RbPdCrF6 (No. 216) | PBE+U | static relative permittivity 7.0
Na3LaBr6 (No. 146) | r2SCAN+rVV10 | static relative permittivity 6.3
Mn3O(CN2)2 (No. 164) | PBE+U | static relative permittivity 17.6
BePO3F (No. 146) | r2SCAN meta-GGA | static relative permittivity 2.8